Simulation summary

Crystal & Symmetry & Case & Theory & Remark & Result \\
\hline
AlZnPSe & R3m, no. 160 & F_{Se} defect & r2SCAN with HSE06 band edges & - & zero-phonon line for hole capture in charge state -1 1.64 eV; Franck-Condon shift d_FC for capture of a hole by a center of charge -1 0.60 eV; average phonon energy ⟨ħω⟩ for hole trapping at a defect of charge -1 23 meV; lower-bound estimate of the Huang–Rhys parameter S for hole trapping in charge state -1 25.5; ΔE_b (classical, nonradiative hole capture, q = -1) 0.46 eV; peak emission energy E_em for hole capture at charge -1 (if radiative) 1.05 eV \\
Cd3ZnSe4 & P-43m & Cd vacancy & r2SCAN+rVV10 with HSE06 band edges & further charges may be stable & 0–0 transition energy for electron capture starting from charge state -1 0.77 eV; lattice reorganization energy λ (e⁻ capture, initial q = -1) 0.49 eV; average phonon energy for electron capture in charge state -1 14 meV; lower bound on the electron–phonon coupling strength (Huang–Rhys S) for electron capture at defect charge -1 35.6; classical ΔE_b for nonradiative electron capture at charge -1 0.04 eV \\
Ca5SrO6 & C2/m, no. 12 & Li_{Ca} defect, 4h position, fractional coordinates 0, 0.17, 0.5 & r2SCAN with HSE06 band edges & further charges may be stable & 0–0 transition energy for electron capture starting from charge state 0 4.27 eV; lattice reorganization energy λ (e⁻ capture, initial q = 0) 1.05 eV; average phonon energy for electron capture in charge state 0 46 meV; lower bound on the electron–phonon coupling strength (Huang–Rhys S) for electron capture at defect charge 0 23.0; classical ΔE_b for nonradiative electron capture at charge 0 2.48 eV; PL peak position for radiative electron capture by the 0 charge state 3.22 eV \\
HoTaO4 & C2/c & F on O's site, site 8f at 0.16 0.29 0.66 & r2SCAN with HSE06 band edges & - & zero-phonon line for hole capture in charge state 0 4.39 eV; Franck-Condon shift d_FC for capture of a hole by a center of charge 0 1.00 eV; average phonon energy ⟨ħω⟩ for hole trapping at a defect of charge 0 74 meV; lower-bound estimate of the Huang–Rhys parameter S for hole trapping in charge state 0 13.6; ΔE_b (classical, nonradiative hole capture, q = 0) 2.85 eV; peak emission energy E_em for hole capture at charge 0 (if radiative) 3.38 eV \\